DFT results

* clean (111) surface of rhodium, surface Rh atom (bonded to 9 Rh, and to Ru of the adsorbate; level with the adsorbate-free surface's top heavy atom; one of 2 alike) beside intact adsorbed Ru(EtCp)2, surface coverage 1.01 nm⁻²: r²SCAN ΔSCF on r²SCAN+rVV10 geometries (remark: its lab check passed, but had no case like this; partly dissociated, with a bond stretched by over 18%) Rh 3d5/2 core-electron binding energy (CEBE) from EF on a scale anchored to one measured line 306.91 eV, Rh 3d5/2 chemical shift referenced to the substrate's own Rh 3d5/2 line -0.31 eV, initial-state component of the Rh 3d5/2 binding energy shift with respect to the substrate line -0.37 eV, final-state contribution to the Rh 3d5/2 core-level shift relative to the substrate peak 0.06 eV